| Formula | Space group | Functional | Remark | Formation energy [eV atom⁻¹] |
|---|---|---|---|---|
| PbSiP$_{2}$ | P3m1, no. 156 | RPBE+D3 | - | 0.0 |
| orthorhombic OsB2 | Pmmn | rSCAN | doubtful: it includes the strain energy of another functional's geometry | -0.2 |
| CoPt$_{2}$PdSi$_{4}$ | Pm, no. 6 | DFT-LDA | doubtful: it includes the strain energy of another functional's geometry | -0.7 |
| ReTe$_{2}$ | R3m, no. 160 | DFT (PBE) | doubtful: it includes the strain energy of another functional's geometry | 0.3 |
| Li$_{7}$Ge$_{2}$ | Cmmm, no. 65 | DFT (PBE) | - | -0.3 |
| CaMgO$_{4}$ | P2$_{1}$/c, no. 14 | DFT (PBEsol) | - | -1.9 |
| VW$_{2}$N$_{3}$ | R32, no. 155 | DFT (PBEsol) | doubtful: it includes the strain energy of another functional's geometry | -0.7 |
| CuAu-ordered GaAlN$_{2}$ | P-4m2, no. 115 | PBE+D3(BJ) | - | -1.0 |
| Cs$_{2}$HfMgBr$_{6}$ | P-3m1, no. 164 | PET-OMat-S (machine-learned potential) | - | -1.5 |
| Ni6SbSe2 | I4mm | optB88-vdW | - | -0.2 |
| Ru2CoNiSi8 | P4mm | PET-OMat-S (machine-learned potential) | - | -0.4 |
| WTi$_{2}$ZrN$_{4}$ | P2/m, no. 10 | SCAN | doubtful: it includes the strain energy of another functional's geometry | -1.4 |
| Zr3GeO8 | P4/mmm | DFT (r2SCAN) | - | -3.0 |
| Li$_{4}$YSbO$_{6}$ | C2, no. 5 | DFT-LDA | doubtful: it includes the strain energy of another functional's geometry | -2.5 |
| InGaAs$_{2}$ | P4/mmm, no. 123 | SevenNet-0 (machine-learned potential) | - | 0.1 |
| GePb3 | P-4m2 | SCAN | doubtful: it includes the strain energy of another functional's geometry | 0.2 |